With PBEsol on r²SCAN geometries, we obtain for one impact of a neutral 25 eV Ar atom on bare Si(100), with buckled dimers (p(2×2)) (incident at 30° from the normal, on a line that passes 0.69 Å from Si at the top and 1.27 Å from Si 1.4 Å below the top, slab at 0 K, at the moment of the greatest force on the projectile) (remark: not checked against measurements; one trajectory, not a mean) a potential energy with respect to the substrate at rest and the projectile at infinite separation of 8.83 eV.

With r²SCAN, we obtain for one impact of a neutral 50 eV Ar atom on (100)-oriented Si0.5Ge0.5 (2×1 surface reconstruction, termination of 1 Cl/dimer atom) (incident at 75° from the normal, on a line that passes 1.85 Å from Cl 1.9 Å above the top and 1.08 Å from Cl 2.0 Å above the top, slab at 0 K, at the moment of the greatest force on the projectile) (remark: not checked against measurements; one trajectory, not a mean) a potential energy with respect to the substrate at rest and the projectile at infinite separation of 7.02 eV.

With r²SCAN, we obtain for one impact of a neutral 5 eV Cl atom on uncovered Cu(111) substrate (0° incidence along the surface normal, b = 0.71 Å and b = 1.90 Å for two top-layer Cu atoms, T_s = 0 K, when the projectile feels the largest force) (remark: not checked against measurements; one trajectory, not a mean) a potential energy with respect to the substrate at rest and the projectile at infinite separation of 1.47 eV.

With r²SCAN, we obtain for one impact of a neutral 5 eV O atom on rearranged a-Si3N4 slab with NH2 and NH species (0 K slab, normal-incidence trajectory whose line lies 1.12 Å from N 4.2 Å under the top and 0.41 Å from Si 5.2 Å under the top, taken at the projectile's force maximum) (remark: not checked against measurements; one trajectory, not a mean; a learned potential made the glass) a potential energy with respect to the substrate at rest and the projectile at infinite separation of 0.88 eV.

Calculations on one impact of a neutral 35 eV Ar atom on a-SiO2 with 1.4 free OH/nm² (0 K slab, normal-incidence trajectory whose line lies 0.34 Å from O 0.6 Å under the top and 1.46 Å from Si 1.2 Å under the top, taken at the projectile's force maximum) with PBEsol on r²SCAN geometries (remark: not checked against measurements; one trajectory, not a mean; a learned potential made the glass) yield a potential energy with respect to the substrate at rest and the projectile at infinite separation of 10.98 eV.

Calculations on one impact of a neutral 50 eV Ar atom on (2×1)-O phase on Mo(110), with half a monolayer of O in threefold hollow sites (perpendicular incidence, impact site 0.1 Å from the centre of the largest hollow among the top atoms, path missing Mo (0.1 Å below the top) by 1.57 Å and Mo (0.1 Å below the top) by 1.60 Å, slab temperature 0 K, at the time of peak projectile force) with r²SCAN+rVV10 on r²SCAN geometries (remark: not checked against measurements; one trajectory, not a mean) yield a potential energy with respect to the substrate at rest and the projectile at infinite separation of 29.42 eV.

Calculations on one impact of a neutral 5 eV H atom on amorphous Al2O3 with fluorine, reconstructed (impinging along the normal, aimed 0.1 Å from the highest Al, with the line 0.84 Å from an F atom 1.3 Å over the top and 0.10 Å from an Al atom in the top level, surface at 0 K, at maximum projectile force) with HSE06 on r²SCAN geometries (remark: not checked against measurements; one trajectory, not a mean; a learned potential made the glass) yield a potential energy with respect to the substrate at rest and the projectile at infinite separation of 2.52 eV.

Calculations on one impact of a neutral 25 eV Cl atom on monolayer MoS2 (0° incidence along the surface normal, b = 1.44 Å and b = 1.89 Å for two top-layer S atoms, T_s = 0 K, when the projectile feels the largest force) with RPBE on r²SCAN geometries (remark: not checked against measurements; one trajectory, not a mean) yield a potential energy with respect to the substrate at rest and the projectile at infinite separation of 10.25 eV.